{"formula": "SnPt2SeS2", "sg": "C2/m", "xc": "DFT-PBEsol", "remark": "without LO-TO splitting", "top zone-centre optical mode [cm-1]": 347}
{"formula": "Pb3Te2Br2", "sg": "C2/m", "xc": "DFT-PBEsol", "remark": "without LO-TO splitting", "top zone-centre optical mode [cm-1]": 120}
{"formula": "ZrNi2Zn3", "sg": "P6/mmm", "xc": "PET-OMat-S (machine-learned potential)", "remark": "without LO-TO splitting", "top zone-centre optical mode [cm-1]": 332}
{"formula": "C6H2F4O2", "sg": "P21/c", "case": "+3% biaxial strain in the (010) plane, other dimensions held", "xc": "rVV10", "remark": "without LO-TO splitting", "top zone-centre optical mode [cm-1]": 3349}